DFT results

With vdW-DF2, we obtain for NiCo2Ti3 (C2/c) (remark: doubtful: it includes the strain energy of another functional's geometry) an energy of mixing ΔE_mix (reference states: TiCo and TiNi, both in space group Immm) of -0.407 meV atom⁻¹.